Simulation summary

Within GGA-PBEsol, RhIrMnHf [F-43m] is found to have a D(E) averaged from about 0.2 eV below to about 0.2 eV above E_F of 0.330 states/eV per atom, a mean carrier speed at the Fermi energy of 3.995 10⁵ m/s, a spin polarization near E_F of -42.42 %, a G_Hill of 66.65 GPa, a Young's modulus (Voigt–Reuss–Hill average) of 180.8 GPa and a second-order elastic constant C11 of 251.4 GPa.
Within LDA, WNb [Cmmm] (P = 2.5 GPa) is found to have a D(E) averaged from about 0.2 eV below to about 0.2 eV above E_F of 0.611 states/eV per atom and a mean carrier speed at the Fermi energy of 7.677 10⁵ m/s.
Within GGA-PBEsol, Zr2HfLuN [P4/mmm] is found to have a D(E) averaged from about 0.2 eV below to about 0.2 eV above E_F of 0.908 states/eV per atom, a G_Hill of 69.29 GPa, a Young's modulus (Voigt–Reuss–Hill average) of 176.3 GPa, a second-order elastic constant C11 of 194.7 GPa, a second-order elastic constant C12 of 90.01 GPa and a second-order elastic constant C13 of 93.54 GPa.
Cu3O [P6322] (on the lattice of Cu3N) was studied in r²SCAN, where its D(E) averaged from about 0.2 eV below to about 0.2 eV above E_F equals 0.169 states/eV per atom.
W2V [I4/mmm] was studied in GGA-PBEsol, where its D(E) averaged from about 0.2 eV below to about 0.2 eV above E_F equals 0.435 states/eV per atom, its mean carrier speed at the Fermi energy equals 7.148 10⁵ m/s, its orientationally averaged unscreened plasma frequency equals 7.005 eV, its intraband plasma frequency ω_p (E ∥ ab) equals 7.088 eV, its unscreened plasma frequency along c equals 6.837 eV and its orientationally averaged ρλ figure of merit equals 8.594 10⁻¹⁶ Ω m².
Within rVV10, HfTiSe2Te2 [P-3m1] (+1.5% uniaxial strain along [11-20]) is found to have a D(E) averaged from about 0.2 eV below to about 0.2 eV above E_F of 0.522 states/eV per atom, an E_strained − E_unstrained of 1.427 meV per atom and a uniaxial normal stress (compression negative) of 1.169 GPa.
Ga2Ag3 [P-3m1] was studied in LDA, where its D(E) averaged from about 0.2 eV below to about 0.2 eV above E_F equals 0.249 states/eV per atom.
FeV3 [Pm-3n] (under biaxial strain of -0.75% in the (001) plane) was studied in GGA-PBEsol, where its D(E) averaged from about 0.2 eV below to about 0.2 eV above E_F equals 0.780 states/eV per atom, its E_strained − E_unstrained equals 2.117 meV per atom and its ⟨σ_∥⟩ (tension positive) equals -3.825 GPa.
CuTiB [Cmcm] (under biaxial strain of -1.5% in the (001) plane) was studied in HSE, where its D(E) averaged from about 0.2 eV below to about 0.2 eV above E_F equals 0.266 states/eV per atom, its E_strained − E_unstrained equals 6.020 meV per atom and its ⟨σ_∥⟩ (tension positive) equals -5.977 GPa.
Al4PdSi [P4/mmm] was studied in GGA-PBEsol, where its D(E) averaged from about 0.2 eV below to about 0.2 eV above E_F equals 0.333 states/eV per atom, its G_Hill equals 25.34 GPa, its Young's modulus (Voigt–Reuss–Hill average) equals 70.02 GPa, its second-order elastic constant C11 equals 123.5 GPa, its second-order elastic constant C12 equals 98.36 GPa and its second-order elastic constant C13 equals 83.54 GPa.
AgNi7 [Fm-3m] (same cell size and shape as Pd7Ag) was studied in rev-vdW-DF2 (remark: doubtful), where its D(E) averaged from about 0.2 eV below to about 0.2 eV above E_F equals 2.062 states/eV per atom.
Cd2SrBa2 [P-3m1] (same cell size and shape as Ba2SrIn2) was studied in r²SCAN+D4, where its D(E) averaged from about 0.2 eV below to about 0.2 eV above E_F equals 1.135 states/eV per atom.
Sn2GeSiAs4 [I-42m] was studied in HSE, where its D(E) averaged from about 0.2 eV below to about 0.2 eV above E_F equals 0.313 states/eV per atom.
Within optB88-vdW, ZrPt2Se4Te2 [P-3m1] is found to have a D(E) averaged from about 0.2 eV below to about 0.2 eV above E_F of 0.302 states/eV per atom.
Within LDA, TaTiSiC3 [P3m1] is found to have a D(E) averaged from about 0.2 eV below to about 0.2 eV above E_F of 0.497 states/eV per atom.
Within TM, CuRuHfSi2 [I-4m2] (under biaxial strain of +2.25% in the (001) plane, other dimensions fixed) is found to have a D(E) averaged from about 0.2 eV below to about 0.2 eV above E_F of 0.673 states/eV per atom, an E_strained − E_unstrained of 17.16 meV per atom and a ⟨σ_∥⟩ (tension positive) of 8.471 GPa.
Within AM05, AlScZr2 [P4mm] is found to have a D(E) averaged from about 0.2 eV below to about 0.2 eV above E_F of 0.956 states/eV per atom and a mean carrier speed at the Fermi energy of 2.825 10⁵ m/s.
Within SCAN, ordered W1.5Mo0.5Ru [P4/mmm] is found to have a D(E) averaged from about 0.2 eV below to about 0.2 eV above E_F of 1.026 states/eV per atom.
AgIr2CuAl4 [P4mm] was studied in HSE, where its D(E) averaged from about 0.2 eV below to about 0.2 eV above E_F equals 0.221 states/eV per atom.
Within r²SCAN+SOC, Heusler GaMnCo2 [Fm-3m] (under biaxial strain of -2% in the (111) plane) is found to have a D(E) averaged from about 0.2 eV below to about 0.2 eV above E_F of 0.592 states/eV per atom, a largest atomic spin magnetic moment of 2.963 Bohr magnetons and a largest orbital moment magnitude on any atom of 0.012 Bohr magnetons. In experiments on unstrained GaMnCo2 (L21, Fm-3m), the ordered moment is 3 μB (for Mn).
MgAuCa2 [P4/mmm] (same cell size and shape as Ca2AuAg) was studied in HISS+SOC, where its D(E) averaged from about 0.2 eV below to about 0.2 eV above E_F equals 0.594 states/eV per atom and its mean carrier speed at the Fermi energy equals 5.390 10⁵ m/s.
Within r²SCAN+D3(BJ), TiHf2Te6 [P-3m1] (under biaxial strain of +1% in the (0001) plane) is found to have a D(E) averaged from about 0.2 eV below to about 0.2 eV above E_F of 0.280 states/eV per atom, an E_strained − E_unstrained of 1.868 meV per atom and a ⟨σ_∥⟩ (tension positive) of 0.930 GPa.
TiCoPtAl [I-4m2] was studied in r²SCAN (remark: doubtful: the average over energy may be far from the value at the Fermi level itself, and can even change the other way), where its D(E) averaged from about 0.2 eV below to about 0.2 eV above E_F equals 0.328 states/eV per atom.
Y4AsP2Se [P2/m] was studied in r²SCAN, where its D(E) averaged from about 0.2 eV below to about 0.2 eV above E_F equals 0.208 states/eV per atom.
Within r²SCAN, ordered InP0.5Sb0.5 [C2/m] is found to have a D(E) averaged from about 0.2 eV below to about 0.2 eV above E_F of 0.434 states/eV per atom and a mean carrier speed at the Fermi energy of 8.047 10⁵ m/s.
Within AM05, Ga3MgCa2 [R-3m] is found to have a D(E) averaged from about 0.2 eV below to about 0.2 eV above E_F of 0.463 states/eV per atom.
Cu3AgNi [Imm2] (under biaxial strain of +3% in the (001) plane, other dimensions fixed) was studied in GGA-PBEsol, where its D(E) averaged from about 0.2 eV below to about 0.2 eV above E_F equals 0.479 states/eV per atom, its E_strained − E_unstrained equals 22.52 meV per atom and its ⟨σ_∥⟩ (tension positive) equals 9.106 GPa.
Within LDA, Zr3CN [R-3] is found to have a D(E) averaged from about 0.2 eV below to about 0.2 eV above E_F of 0.739 states/eV per atom.
β-MoGe2 ([100] axis strained by -3.6%, remaining dimensions unchanged) was studied in rSCAN, where its D(E) averaged from about 0.2 eV below to about 0.2 eV above E_F equals 0.198 states/eV per atom, its mean carrier speed at the Fermi energy equals 4.166 10⁵ m/s, its E_strained − E_unstrained equals 22.26 meV per atom and its uniaxial normal stress (compression negative) equals -13.51 GPa.
RuGe [R-3m] was studied in optB88-vdW, where its D(E) averaged from about 0.2 eV below to about 0.2 eV above E_F equals 1.256 states/eV per atom and its mean carrier speed at the Fermi energy equals 2.841 10⁵ m/s.
Within HSE, Cu5Rh [Cmmm] (+3.6% shear, axes [100] and [001]) is found to have a D(E) averaged from about 0.2 eV below to about 0.2 eV above E_F of 0.266 states/eV per atom, an E_strained − E_unstrained of 3.059 meV per atom and a shear stress of 2.312 GPa.
hexagonal InNi3 was studied in PBEsol+SOC, where its D(E) averaged from about 0.2 eV below to about 0.2 eV above E_F equals 1.151 states/eV per atom, its largest atomic spin magnetic moment equals 0.168 Bohr magnetons and its largest orbital moment magnitude on any atom equals 0.014 Bohr magnetons.